Calculations on a zero-bias junction of FE Hf₀.₅Zr₀.₅O₂(001) (Pca2_1) with Ti-terminated TiN(111) on both sides (8 cation planes thick, ordered alloy, rock-salt TiN strained to fit the film, abrupt single-domain model, polarization counted from cubic fluorite, polarized from bottom to top, with one added H atom in the bottom electrode, one per 79 Å², neutral cell, planes counted from the interface that the polarization points away from) with r2SCAN+rVV10 (remark: not checked against measurements; the film became distorted at an interface) yield a g(EF) for cation layer 1 of 0.19 per eV per cation, a g(EF) for cation layer 2 of 0.012 per eV per cation, a g(EF) for cation layer 3 of 0.0018 per eV per cation, a g(EF) for cation layer 4 of 0.00033 per eV per cation, a g(EF) for cation layer 5 of 0.0014 per eV per cation and a g(EF) for cation layer 6 of 0.016 per eV per cation.